When V₂OF₇ (Pc) is calculated with r2SCAN+U+rVV10, the effective density of valence states at 300 K is 1.7e+21 per cm³, the distance to the next valence band of its spin is 0.00 eV and the distance to the valence top of the other spin is 2.14 eV.